Rb₃K₂CuSb₂ (R-3m, No. 166), point defect Ba_Rb (next to 3 Cu, 4 K, 4 Rb and 3 Sb), 1 in 12 by PBEsol -> theoretical widest gap near the Fermi level 0.804 eV, theoretical gap between filled and empty levels 0.000 eV
Ni₂HfGe₂ (P4/nmm, No. 129), (100)-oriented surface, 5.6 Å film by PBEsol -> surface energy 1.81 J/m2
CuAu-ordered CuInS2 (P-4m2), P substituting for S, 1 in 16 by N12 -> substitution energy 1.25 eV
stannite-type CZGSe, point defect Cr_Cu, 1 in 8 by PBEsol+DMFT -> largest lasting moment of a d shell in the paramagnet 4.673 μB, largest instantaneous moment of a d shell 4.710 μB
YScInN₃ (Pmmn, No. 59), (010)-oriented surface, 7.1 Å film by PET-OMat-S (machine-learned potential) -> surface energy 0.85 J/m2
Ti6WAl5 (Cmmm), (010) surface, 12.3 Å film by r2SCAN -> mean distance to the nearest neighbour 2.744 Å, distance between the film's outermost nuclei 10.36 Å, shortest distance between two atoms 2.684 Å
Ti₂TaRu₆Al₃ (P-3m1, No. 164), point defect V_Al[0] (site 1 of 2), 36-atom cell, from the pure elements by HSE06 (remark: doubtful: it includes the strain energy of another functional's geometry) -> formation energy 5.94 eV
ScW2Al4 (I4/mmm), Sn substituting for Al, 1 in 16 by rSCAN -> density of states within about 0.4 eV of the Fermi level 0.443 states/eV per atom